We ran r²SCAN on ReNF [Pca21] (no spin) and found that its shear modulus is 84 GPa and its Young's modulus is 220 GPa.
When Zr2BAs [No. 166] is calculated with r²SCAN, the volume is 17 Å³ per atom.
We ran r²SCAN on AgBa2NaH6 [No. 225] and found that its computed band gap is 1.4 eV.
We ran r²SCAN on Ir2ScB2 [No. 70] and found that its net magnetic moment is 0.0 μB per atom.